Simulation summary

According to DFT-r2SCAN, Ta4CTe5 (C2/m) has an average partial charge on tantalum by Bader partitioning of 1.38 e, an average partial charge on carbon by Bader partitioning of -2.05 e and an average partial charge on tellurium by Bader partitioning of -0.69 e.
At the DFT-r2SCAN level, CaPdSeO6 (P312) shows a ΔH_f of -1.30 eV/atom.
According to DFT-r2SCAN, WZnAl2 (I4/mmm) has a nearest-neighbour spacing d(Al–Al) of 2.66 angstrom and a nearest-neighbour bond length d(W–Zn) of 2.66 angstrom.
According to DFT-r2SCAN, YCu2Ge2 (I4/mmm) has a mean atomic volume of 16.7 A^3/atom.